F-43m BP(111)A on P63/mmc Al5C3N(0001), fit 2 by r2SCAN+rVV10 => work of separation 1.50 J/m², shortest distance across 1.79 Å, interface dipole 1.47 eV
V3B4(110) (Immm)/Al(110) (Fm-3m) by r2SCAN+rVV10 => work of separation 3.03 J/m², shortest distance across 2.13 Å, contact potential 0.680 eV
K(110) (Im-3m)/GdGaO3(100) (Pnma) by r2SCAN+rVV10 (remark: this method failed a lab check: work of separation) => work of separation 0.723 J/m²
YIr2(111) (Fd-3m)/ZrRu(111) (Pm-3m) by r2SCAN+rVV10 => work of separation 3.65 J/m², shortest distance across 2.53 Å, contact potential -0.249 eV